First-principles data

| Crystal | System | Theory | Remark | Core-level Si 2p3/2 binding energy (from the vacuum level of the adsorbate-free surface, calibrated to one measured line) [eV] | Core-level Si 2p3/2 binding-energy shift (relative to the substrate's own line) [eV] |
|---|---|---|---|---|---|
| Si(100)-(2×1), with one OH and one H on each dimer, and every OH on the same side of the row | surface Si atom (bonded to O and 2 Si, and to C of the adsorbate; 1.4 Å below the adsorbate-free surface's top heavy atom) beside reacted 3-hexyne (inserted into a surface Si-Si bond), coverage 0.85 per nm² | HSE06 ΔSCF on r²SCAN+rVV10 geometries | other products may be lower | 104.80 | 1.11 |